Simulation summary

Ca<sub>2</sub>RuO<sub>4</sub> (P2<sub>1</sub>/c, #14) by r²SCAN → E<sub>form</sub> -2.4 eV atom⁻¹
V2MoRu (Fm-3m) by r²SCAN → E<sub>form</sub> -0.3 eV atom⁻¹
Ca<sub>8</sub>Bi<sub>4</sub>H<sub>2</sub>O (I4/mmm, #139) by r²SCAN+rVV10 → E<sub>form</sub> -1.3 eV atom⁻¹
Gd<sub>3</sub>TcO<sub>7</sub> (Cmcm, #63) by r²SCAN → E<sub>form</sub> -3.1 eV atom⁻¹
double perovskite Ba2YSbO6 (Fm-3m) by r²SCAN → E<sub>form</sub> -3.0 eV atom⁻¹
Li<sub>2</sub>SO<sub>4</sub>·H<sub>2</sub>O (P2<sub>1</sub>, #4) by r²SCAN+rVV10 → E<sub>form</sub> -1.8 eV atom⁻¹; vs measured: formation enthalpy -414.8 kcal/mol for Li2SO4(H2O) (298 K)
ZnTeO<sub>4</sub> (F-43m, #216) by r²SCAN → E<sub>form</sub> -1.0 eV atom⁻¹
orthorhombic LaYO<sub>3</sub> by r²SCAN+U → E<sub>form</sub> -3.9 eV atom⁻¹